1. InGaSSe [R3m], -3% biaxial strain in the (0001) plane: r2SCAN+D3(BJ) elastic strain energy 17.04 meV per atom, mean in-plane stress (negative in compression) -3.743 GPa
2. monoclinic BaSr₂CaSe₄ [P2/m, #10], -2% axial strain in the [100] direction: PET-OMAD-S+D3(BJ) (machine-learned potential) elastic strain energy 2.061 meV per atom, stress along the uniaxial loading direction (positive for tension) -1.125 GPa
3. CoPdGe4 [R-3m], -3% biaxial strain in the (0001) plane: PET-OMat-S (machine-learned potential) elastic strain energy 15.47 meV per atom, mean in-plane stress (negative in compression) -4.964 GPa
4. cubic AlP, +2% axial strain in the [110] direction: rSCAN elastic strain energy 3.322 meV per atom, stress along the uniaxial loading direction (positive for tension) 2.635 GPa
5. hexagonal LaCuSi [P6₃/mmc, #194], -4.5% axial strain in the [112̄0] direction: PET-OMat-S (machine-learned potential) elastic strain energy 14.13 meV per atom, stress along the uniaxial loading direction (positive for tension) -4.257 GPa
6. MgO, +3% shear deformation between [001] and [110]: AM05 elastic strain energy 3.847 meV per atom, stress in shear 4.378 GPa
7. cubic MgYAuGa [F4̄3m, #216], +2% axial strain in the [110] direction: DFT-r2SCAN elastic strain energy 2.299 meV per atom, stress along the uniaxial loading direction (positive for tension) 1.724 GPa
8. tetragonal LiY₂AuO₂Te₂ [P4̄m2, #115], +0.8% axial strain in the [100] direction: DFT-r2SCAN elastic strain energy 0.466 meV per atom, stress along the uniaxial loading direction (positive for tension) 0.939 GPa